DFT results

With r2SCAN meta-GGA, we obtain for the (11-20) surface of In3Te2 [R-3m] (8.6 Å slab) a calculated band gap of 0.00 eV.